When magnesium chromium selenide (MgCr5Se8) in F-43m is calculated with SevenNet-0 (machine-learned potential), the Hill shear modulus is 20.38 GPa, the polycrystalline Young's modulus (Hill) is 55.34 GPa, the elastic constant C11 is 82.00 GPa, the elastic constant C12 is 56.13 GPa, the elastic constant C44 is 27.65 GPa and the largest normal-mode wavenumber at the simulation cell's Brillouin-zone center is 263.6 cm-1.